Calculated properties

trigonal LiInTe₂ (space group P3̄m1), +1.5% uniaxial strain along [11-20], other dimensions held / DFT-HSE06 / calculated smallest direct gap 1.510 eV / energy relative to the unstrained cell 1.244 meV/atom / uniaxial stress, positive in tension 0.969 GPa; vs lab value: unstrained LiInTe2 (chalcopyrite, I-42d): band gap = 1.46 eV
tetragonal Rb₂Ca₂SbBi (space group P4mm) / HISS+SOC (remark: without LO-TO splitting) / highest zone-center phonon frequency 195 cm-1